DFT results

## In3NAs2 (P3m1), -3% uniaxial strain along [0001]
PBEsol results
density of states within about 0.2 eV of the Fermi energy: 0.117 states/eV per atom
strain-induced change in total energy: 7.080 meV atom⁻¹
σ (uniaxial, tension positive): -3.085 GPa